Calculated properties

According to HISS, H_i point defect near the interface of a-Al2O3 on a-SiO2 (within amorphous SiO2, 3.6 Å off interface 2, attached to 1 O in charge state q = +1, to 1 Si in charge state q = -1) (remark: one site in one model; shallow levels aren't counted) has a stable charge state q at EF = EV (amorphous Al2O3) of 1 e and a q at EF = E_CBM of amorphous Al2O3 of -1 e.